Experimentally, YAlO3 (perovskite structure, Pnma) has a longitudinal speed of sound of 8.12 km/s (polycrystal) and a transverse speed of sound of 4.57 km/s (polycrystal). Within r²SCAN+rVV10, cubic perovskite YAlO3 (Pm-3m) is found to have an elastic constant C44 of 167.2 GPa, a Voigt-Reuss-Hill Poisson ratio ν_VRH of 0.217, a longitudinal sound velocity v_l (polycrystalline) of 8.913 km s⁻¹, a shear sound speed (polycrystalline) of 5.361 km s⁻¹ and a Debye temperature from elastic wave velocities of 821.7 K.

SnPbS2 (Fd-3m) was studied in PBEsol, where its configurational energy (P4/mmm ordering taken as zero) equals -2.776 meV atom⁻¹.

CaSrZr2O6 (#123) (at 20 GPa) was studied in HSE06@PBE, where its calculated minimum vertical band gap equals 5.633 eV.

CoNi3GeSi3 (#6) (+3% biaxial strain in the (010) plane) was studied in PBEsol, where its mean atomic volume equals 12.1 A^3/atom.

Cd4CBr4 (#139) was studied in LDA (remark: doubtful), where its DOS near E_F (about ±0.2 eV) equals 0.024 states/eV per atom.

Within r2SCAN, a two-dimensional structure of molybdenum disulphide (+3% uniaxial strain along a shortest lattice vector, other dimensions held) is found to have a min. optical phonon freq. at Γ (imag. as negative) of 276.0 cm-1.

Gd2AuSb4 (#115) was studied in PBEsol, where its DOS near E_F (about ±0.2 eV) equals 0.527 states/eV per atom, its spin polarisation in the vicinity of the Fermi level equals -17.26 % and its largest single-site spin moment (m_max) equals 6.752 Bohr magnetons.

Within LDA, InGa3Se3S (P3m1) (remark: doubtful: it includes the strain energy of another functional's geometry) is found to have an enthalpy of formation of -0.57 eV atom⁻¹.